We ran PET-MAD-S 1.6 (machine-learned potential) on Li4CaSb2 in R-3m and found that its bulk modulus is 31 GPa.
When substitutional Ge on the Cd site (Ge_Cd) in rhombohedral CdCN2 (cadmium carbodiimide) in R-3m (1 in 16) is calculated with N12-SX, the calculated widest gap near the Fermi level is 3.526 eV and the calculated gap between filled and empty levels is 3.526 eV.
We ran r2SCAN+D3(BJ) on a sheet of WSTe in Pm (2 layers) (remark: doubtful) and found that its hole mass (harmonic mean over directions) is 1.571 m_e.
When tetragonal TaAu4 (110) in I4/mmm (4.1 Å film) is calculated with PET-MAD-S 1.6 (machine-learned potential), the surface energy is 1.42 J/m².
When SrUO4 in R-3m is calculated with r2SCAN (remark: doubtful), the hole mass (harmonic mean over directions) is 1.494 m_e.
When the (100) surface of NiTi in P21/m (5.6 Å film) is calculated with HSE06 (remark: doubtful: it includes the strain energy of another functional's geometry), the surface energy is 2.30 J/m².
When orthorhombic Mg2C3 (dimagnesium tricarbide) in Pnnm is calculated with DD-RSH-CAM, the calculated widest gap near the Fermi level is 2.859 eV and the calculated gap between filled and empty levels is 2.859 eV.
When substitutional Cd on the Al site (Cd_Al) (next to 2 As and 2 P) in orthorhombic Ga2Al2PAs3 in Amm2 (1 in 8) is calculated with r2SCAN, the calculated widest gap near the Fermi level is 1.433 eV and the calculated gap between filled and empty levels is 0.000 eV.
We ran PBEsol on triclinic Ag7Al3 (001) in P-1 (14.0 Å film) and found that its calculated band gap is 0.00 eV.
When tetragonal BaAg2Al2 in I4/mmm is calculated with mBEEF, the density of states within about 0.2 eV of the Fermi level is 0.538 states/eV per atom.
When trigonal Li3SmBi2 (10-10) in P-3m1 (4.1 Å film) is calculated with PET-OMat-S (machine-learned potential), the surface energy is 0.75 J/m².
We ran BLYP on a neutral vacant O site (Va_O) (site 2 of 3) in a sheet of As2O3 (diarsenic trioxide) (20-atom cell, O-rich) (remark: doubtful: it includes the strain energy of another functional's geometry) and found that its formation energy is 2.67 eV.
We ran LDA on the (100) surface of YNi2Al2 in I4/mmm (4.0 Å film) (remark: doubtful: it includes the strain energy of another functional's geometry) and found that its surface energy is 1.68 J/m².
When substitutional Zr on the La site (Zr_La) in trigonal MgLaIr2Ge2 in P-3m1 (1 in 6) is calculated with PBEsol, the density of states within about 0.4 eV of the Fermi level is 0.613 states/eV per atom.
When a film with its surfaces parallel to the (100) planes of TiWCu (about 8 Å thick (on the ordered crystal's own axes), with Ag for the outermost Cu) is calculated with HSE06 (remark: doubtful: the cells may be in different spin or electronic states, so their differences needn't come from the stated change), the work function is 3.86 eV.
We ran DD-r2SCANH on C substituting for N (next to 4 Sc and 2 Y) in YSc2N3 in Pmmn (4.17% C) (remark: doubtful: the run may have ended in a false, metastable or unconverged electronic or spin state) and found that its calculated widest gap near the Fermi level is 0.467 eV, its calculated gap between filled and empty levels is 0.000 eV, its net spin moment of the cell is 0.250 μB and its largest spin moment on one atom is 0.126 μB.
When tetragonal ScMnGe in P4/nmm is calculated with vdW-DF2, the magnetic moment is 0.70 μB per atom.
When hexagonal TiRhGe in P6_3/mmc is calculated with PBEsol (remark: without LO-TO splitting), the highest zone-center phonon is 317 cm⁻¹.
When hexagonal Hf6Zr2Mn in P-62m is calculated with OFR2, the density of states within about 0.4 eV of the Fermi level is 1.142 states/eV per atom.
When monoclinic CuIn in C2/m is calculated with HSE06, the density of states within about 0.4 eV of the Fermi level is 0.201 states/eV per atom.
We ran r2SCAN on substitutional Sn on the Sb site (Sn_Sb) in double perovskite Ba2ScSbO6 (1 in 4) (remark: doubtful) and found that its substitution energy is 1.68 eV.
When monoclinic Ti7PtAg4 in C2/m is calculated with PBEsol (remark: doubtful), the magnetic moment is 0.28 μB per atom.
We ran PBEsol on Hg substituting for Au in BaAu3Ga2 in P6/mmm (1 in 18) and found that its substitution energy is 0.41 eV.
We ran PBEsol on substitutional Mg on the Zn site (Mg_Zn) (next to 3 Pd) in hexagonal Ba4PdCuZn2 in P-6m2 (1 in 8) and found that its density of states within about 0.4 eV of the Fermi level is 0.850 states/eV per atom.
When substitutional In on the Sb site (In_Sb) in tetragonal Sn4SbAs2 in I-42m (1 in 5) is calculated with r2SCAN, the substitution energy is -0.26 eV.
When monoclinic NiCu2AgAl in Pm is calculated with EAM (force field), the volume is 14.0 Å³ per atom.
When a neutral vacant Se site (Va_Se) in rhombohedral Y8SbTe4Se3 in R-3m (32-atom cell) is calculated with rev-vdW-DF2, the density of states within about 0.4 eV of the Fermi level is 0.534 states/eV per atom.
When the (100) surface of LaAg4Al2 in I4/mmm (10.4 Å film) is calculated with r2SCAN+SOC, the work function is 3.83 eV.
When monoclinic ordered Hf0.25Zr0.75Si2 in Cm is calculated with r2SCAN, the bulk modulus is 131 GPa.
We ran r2SCAN on the (11-20) surface of BaRhPd2Ga4 in R-3m (6.4 Å film) and found that its density of states within about 0.2 eV of the Fermi level is 0.510 states/eV per atom.
When substitutional Sb on the Si site (Sb_Si) in trigonal Zr5Si3 in P-31m (1 in 18) is calculated with HSE06, the substitution energy is 0.37 eV.
When Rb2PbGe2Se4 in C2/m is calculated with LDA (remark: doubtful: it includes the strain energy of another functional's geometry), the formation energy is -0.70 eV per atom.